Simulation summary

Compound, System, Theory, Remark, Result
"single Ta atom adsorbed at an A-type, square-microfaceted step of Al(111)", -, r2SCAN+rVV10, "this method missed its lab check on metal adatoms; the adatom is metastable, as it's lower once it enters or rearranges the surface", "adsorption energy at the base of the step, with respect to an isolated atom (negative means binding) -6.014 eV"
"Ni2Al3 deposition by thermal ALD with successive exposures of aluminum-terminated Ni2Al3(10-11) to Ni[MeC(NMe)2]2, Al(CH3)3 and H2", "doses: 10 Pa for 2 s then 100 Pa for 10 s then 100 Pa for 10 s, with 5 s purges, Me-amd: N,N'-dimethylacetamidinate", a mean-field microkinetic model on rev-vdW-DF2 (worse than guessing on published processes), "this model missed its lab check; growth from the precursor alone may be false; the precursor already loosens a ligand as it lands; the model has no sink for the precursor's carbon, so any that stays limits growth; saturation is unsure, as dense layers rebuild the surface; by-products leave only because the model's crowding weakens their binding; self-limited growth, with solid AlN favoured; not yet steady; growth that counts as self-limited may still rise with the dose", net growth per cycle of aluminum at a deposition temperature of 300 °C 2.7 atoms/nm²; net growth per cycle of nickel at a deposition temperature of 300 °C 2.4 atoms/nm²
a-ZrO2/a-Al2O3 stack, Zr atom (bonded to 6 O at 1.94 to 2.64 Å; 2.1 Å from the defect's centre; 4.6 Å into the amorphous ZrO2 from the interface) at an O vacancy (charge +1; spin moment 1 μB; 5.7 Å into the amorphous ZrO2 from the interface) in a stack, r2SCAN ΔSCF on HSE06 geometries, "atoms' shifts narrowly missed their lab check; one small model of the interface; the mean of any spin-split line; includes a move of the unpaired electrons, which photoemission may not show", defect-induced shift in the Zr 3d binding energy of the same atom -0.36 eV
"NiAl (CsCl prototype), Σ3 (111)[1-10] symmetric tilt grain boundary, Ta on Ni site", "most favorable segregation site, 1 solute per 0.57 nm²", r2SCAN meta-GGA, -, r_min(Ta–Al) measured from the solute 2.61 angstrom; r_min(Ta–Ni) measured from the solute 2.65 angstrom; Bader charge of the Ta solute -0.41 e; Voronoi atomic volume of segregated Ta 13.1 Å3